Computed values

With PBEsol, we obtain for Ag2PbBr4 [C2/m] (-0.75% biaxial strain in the (010) plane) a b lattice parameter of 4.515 Å, a lattice constant c of 7.407 Å, a mass density of 5.716 g/cm3 and a largest Pb–ligand distance in the first coordination shell of 3.016 Å.
Calculations on Sc2InGa3N6 [P-3m1] with r2SCANh yield a calculated E_g (direct) of 2.927 eV.